Within rev-vdW-DF2, on Mo(110), the step Mo(cyclo-C(CH₂)CHCHCHCHCH)(a) → Mo(a) + cyclo-C(CH₂)CHCHCHCHCH(a) is found to have a r(Mo···C) of the scissile bond in the transition structure of 2.97 Å, an imaginary frequency of the transition state (magnitude, rigid slab) of 78 cm^-1, a Bader charge on the adsorbate in the transition state (net) of -1.40 e and a ZPE correction to E_a,fwd of -0.01 eV.